{"formula": "Cd6Ba11Sb12", "sg": "C2/m, no. 12", "xc": "r2SCAN+rVV10", "volume [Å³ per atom]": 36.1}
{"formula": "monoclinic WO2", "sg": "P2_1/c, no. 14", "xc": "r2SCAN+U", "bulk modulus [GPa]": 243}
{"formula": "ZrNF", "sg": "P2_1/c, no. 14", "xc": "HSE06", "theoretical band gap [eV]": 3.29}
{"formula": "YGeSbTe4", "sg": "P21/m", "xc": "strained cells' stresses (r2SCAN)", "longitudinal modulus, as AMSET was given it [GPa]": 40}